Simulation summary

With r2SCAN+rVV10, we obtain for orthorhombic ZnAlSbTe in Pmn2$_{1}$ a calculated density of 4.95 g/cm^3, a decomposition energy (negative if stable) of 9 meV atom⁻¹ and a cohesive energy (E$_{coh}$) of 3.06 eV atom⁻¹.